Calculated properties

CdMgCl4 (C2/m, no. 12), isolated sheet, 5 layers by PBEsol+D3(BJ) -> ionization potential 7.9 eV
corundum-type indium oxide(0001) surface (R-3c, no. 167), 9.7 Å film by r2SCAN+D4 -> ionization potential 6.5 eV; vs experiment: In2O3 (Ia-3): ionisation energy = 8.15 eV